Calculated properties

Task: estimate the HSE result for KNaCu2S2 in Imm2.
Answer: energy of mixing from KCuS and NaCuS in the P63/mmc structure 21.78 meV/atom